{"compound": "MgZnSe2", "space_group": "P-4m2", "system": "Cr on Zn's site, an ordered alloy", "method": "HSE06", "distance from the Cr atom to its nearest neighbour, Se (charge +1) [Å]": 2.43, "displacement of the Cr atom from the lattice site (charge +1) [Å]": 0.13}